DFT results

compound & symmetry & case & theory & remark & result \\
\hline
Pt3Ni4 & Immm & no spin & MS-B86bl & - & calculated band gap 0.00 eV \\
Al$_{6}$N$_{3}$As$_{2}$P & Cm & - & PET-MAD-S 1.6 (machine-learned potential) & without LO-TO splitting & highest zone-center phonon frequency 691 cm-1 \\
RuPdSb & F$\bar{4}$3m & - & HSE06 & - & elastic constant C44 57.53 GPa; Poisson's ratio (Hill average) 0.346; longitudinal speed of sound in a polycrystal 4.952 km/s; transverse speed of sound in a polycrystal 2.402 km/s; elastic Debye temperature 305.8 K \\
V3Re2Al & P4/mmm & - & PBEsol & - & formation energy -0.28 eV/atom \\
Ba$_{2}$SnTe$_{3}$ & C2/c & +0.75% equibiaxial strain in (001) & HSE06 & - & calculated smallest direct gap 2.344 eV; energy relative to the unstrained cell 0.725 meV/atom; mean in-plane stress, positive in tension 0.418 GPa \\
BiOF & R$\bar{3}$m & +3% shear, axes [1$\bar{1}$00] and [0001] & r2SCAN+D4 & doubtful & hole mass (harmonic mean over directions) 1.678 m_e \\
C$_{6}$H$_{15}$N$_{3}$O$_{7}$ & P2$_{1}$ & at 1 gigapascals & LDA & - & calculated band gap 3.50 eV \\
MnFePtNi & Pmmm & - & vdW-DF2 & - & density of states within about 0.2 eV of the Fermi level 1.184 states/eV per atom; spin polarisation near the Fermi level 7.83 %; largest spin moment on one atom 2.854 μB \\
MgHfNi4 & F-43m & -2.4% biaxial strain in the (001) plane & r2SCAN & - & density of states within about 0.2 eV of the Fermi level 0.634 states/eV per atom; energy relative to the unstrained cell 12.05 meV/atom; mean in-plane stress, positive in tension -6.391 GPa \\
AgNCO & Pm & ordering with Pm symmetry, 100% of pairs unlike & HSE06+D3(BJ) & doubtful: it includes the strain energy of another functional's geometry & energy relative to the P21/m order 57.55 meV/atom \\
InCdCrBr$_{6}$ & P312 & - & PBEsol & - & largest spin moment on one atom 2.893 μB; magnetocrystalline anisotropy (positive for an easy axis) -0.003 meV/atom; magnetocrystalline anisotropy per volume (positive for an easy axis) -0.016 MJ/m³; orbital moment of the most magnetic element 0.018 μB \\
Li2USe3 & C2/m & - & HSE12 & - & net magnetic moment 0.33 μB/atom \\